DFT results

[HSE06 on r2SCAN geometries] amorphous InGaZnO_x (In/Ga/Zn molar ratio 2/3/1), O atom (bonded to 2 Ga and 1 Zn; 2.94 Å from the defect) at an O vacancy holding one H (charge -1; as H on metal; the missing O was bonded to 3 In and 1 Ga; nearest metals Ga at 2.0 Å, In at 2.3 Å, In at 2.3 Å, In at 2.4 Å and Ga at 2.8 Å) (remark: such values missed their lab check; a learned potential made the glass; it may ionize in a larger cell; metals trap two of the electrons, and in HSE06 such forms are almost never as stable as charge +1; includes a lasting rearrangement of the glass): quadrupole coupling C_Q of ¹⁷O = 5.96 MHz
[HSE06 on r2SCAN geometries] amorphous InGaZnO_x (In/Ga/Zn molar ratio 5/1/3), O atom (bonded to 3 In and 1 Zn; 3.32 Å from the defect) at an O vacancy with one H 2.5 Å away (charge -1; as H on metal; the missing O was bonded to 2 In, 1 Ga and 1 Zn; the metals nearest to the vacant site are In at 1.8 Å, In at 1.9 Å, In at 2.7 Å, In at 3.3 Å and Ga at 3.6 Å) (remark: such values missed their lab check; a learned potential made the glass; it may ionize in a larger cell; metals trap two of the electrons, and in HSE06 such forms are almost never as stable as charge +1): quadrupole coupling C_Q of ¹⁷O = -1.96 MHz
[r2SCAN] a-InGaO (In:Ga = 1:2), O atom (bonded to 1 In and 3 Ga; 3.41 Å from the defect) at interstitial H (charge +1; as a hydroxyl; nearest metals Ga at 2.2 Å, Ga at 2.4 Å, Ga at 2.7 Å, Ga at 2.7 Å and Ga at 2.8 Å) (remark: such values missed their lab check; a learned potential made the glass; includes a lasting rearrangement of the glass): quadrupole coupling C_Q of ¹⁷O = 2.97 MHz, field-gradient asymmetry η = 0.86
[HSE06 on r2SCAN geometries] amorphous InGaZnO_x (In/Ga/Zn molar ratio 5/1/6), O atom (bonded to 1 In and 2 Zn; 3.80 Å from the defect) at interstitial H (charge +1; as a hydroxyl; nearest metals Zn at 2.4 Å, Zn at 2.4 Å, In at 2.6 Å, Ga at 2.7 Å and In at 2.9 Å) (remark: such values missed their lab check; a learned potential made the glass): quadrupole coupling C_Q of ¹⁷O = 5.08 MHz
[LAK on r2SCAN geometries] a-GaZnO (Ga:Zn = 1:2), O atom (bonded to 1 Ga and 2 Zn; 3.56 Å from the defect) at interstitial H (charge +1; as a hydroxyl; nearest metals Zn at 2.3 Å, Zn at 2.5 Å, Ga at 2.6 Å, Zn at 2.8 Å and Zn at 2.9 Å) (remark: such values missed their lab check; a learned potential made the glass): quadrupole coupling C_Q of ¹⁷O = 4.36 MHz
[HSE06 on r2SCAN geometries] amorphous InGaZnO_x (In/Ga/Zn molar ratio 1/4/1), O atom (neighbours Ga at 1.84 Å (which has 4 O), Ga at 1.89 Å (5 O), Ga at 2.22 Å (5 O); 3.43 Å from the defect) at an O vacancy (charge 0; the missing O was bonded to 3 Ga; nearest metals Ga at 1.5 Å, Ga at 1.6 Å, Ga at 2.6 Å, Ga at 3.5 Å and Zn at 3.5 Å) (remark: such values missed their lab check; a learned potential made the glass): quadrupole coupling C_Q of ¹⁷O = 5.24 MHz, field-gradient asymmetry η = 0.60
[HSE06 on r2SCAN geometries] a-GaZnO (Ga:Zn = 1:5), O atom (bonded to 4 Zn at 1.87 to 2.27 Å), defect-free, quenched sample 6 (remark: such values missed their lab check; a learned potential made the glass): quadrupole coupling C_Q of ¹⁷O = -3.21 MHz
[HSE06 on r2SCAN geometries] glassy Ga2O3, O atom (bonded to 3 Ga at 1.83 to 1.93 Å), defect-free, quenched sample 6 (remark: such values missed their lab check; a learned potential made the glass): quadrupole coupling C_Q of ¹⁷O = 5.82 MHz